DFT (r2SCAN) run on cubic NiRu7 (No. 225) finished: calculated energy band gap = 0.00 eV
LDA+SOC run on tetragonal Y2FeAu (No. 123), +0.75% biaxial strain in the (001) plane finished: calculated energy band gap = 0.00 eV